pristine iridium (111) substrate, P atom (bonded to 3 H, and to Ir of the surface) of intact adsorbed PH3, areal coverage of 0.98 per square nanometer by r2SCAN ΔSCF on r2SCAN+rVV10 geometries (remark: not checked against measurements; at best metastable, as a reacted form is lower) → phosphorus 2p3/2 core-electron binding energy shift (ΔCEBE) from P bonded to 3 H in gaseous PH3, after addition of the work function of the surface without adsorbate -0.62 eV, initial-state P 2p3/2 binding energy shift (vs. P bound to 3 H in gaseous PH3, work function of the adsorbate-free surface added) 2.53 eV, core-hole screening part of ΔEB(P 2p3/2) relative to P coordinated by 3 H in PH3(g), with the adsorbate-free work function Φ added -3.15 eV
a-SiO2 (4.1 Si-CH3/nm²), P atom (in a molecule with no bond to the surface; bonded to 3 O and C) of intact adsorbed BuPO3H2, areal coverage of 0.69 per square nanometer by r2SCAN ΔSCF on r2SCAN+rVV10 geometries (remark: not checked against measurements; one small patch, and a learned potential made the glass) → core-level P 2p3/2 binding-energy shift (relative to P bonded to 3 O and C in gaseous BuPO3H2) -1.28 eV, initial-state part of the P 2p3/2 shift (relative to P bonded to 3 O and C in gaseous BuPO3H2) -0.43 eV, final-state (screening) part of the P 2p3/2 shift (relative to P bonded to 3 O and C in gaseous BuPO3H2) -0.85 eV